Computed values

Q: What does r²SCAN+SOC give for a neutral W vacancy in WRu3Ge4 [R3] (32-atom cell)?
A: The electronic density of states near the Fermi level (within about 0.4 eV) is 0.524 states/eV per atom.

Task: estimate the HSE06 result for Mo substituting for Ti in CaTi2O4 [Cmcm] (1 in 12) (remark: doubtful: the cell isn't fully relaxed).
Answer: electronic density of states near the Fermi level (within about 0.4 eV) 0.027 states/eV per atom, net μ$_{spin}$ per cell 0.000 Bohr magnetons and max. atomic spin moment m$_{s}$ 1.320 Bohr magnetons

Experiment gives MnAlGe (P4/nmm) an ordered moment of 1.7 μB (Cu2Sb type, for Mn, M(I) site).
Q: What does r²SCAN+rVV10 give for Cu2Sb-type MnAlGe?
A: The electronic density of states near the Fermi level (within about 0.4 eV) is 0.341 states/eV per atom, the spin polarization near E$_{F}$ is 34.99 % and the max. atomic spin moment m$_{s}$ is 2.600 Bohr magnetons.

Task: estimate the PBEsol result for Y$_{\mathrm{Cr}}$ in Cr$_{2}$GaC MAX phase (1 of 16 replaced) (remark: doubtful).
Answer: electronic density of states near the Fermi level (within about 0.4 eV) 0.822 states/eV per atom, spin polarization near E$_{F}$ 10.39 %, net μ$_{spin}$ per cell 4.914 Bohr magnetons and max. atomic spin moment m$_{s}$ 0.753 Bohr magnetons